Pt<sub>2</sub>ZnAu in C2/c, no. 15 by DFT-LDA (remark: doubtful: it includes the strain energy of another functional's geometry) → mixing energy relative to PtZn and PtAu in the Pmmn structure -16.81 meV atom⁻¹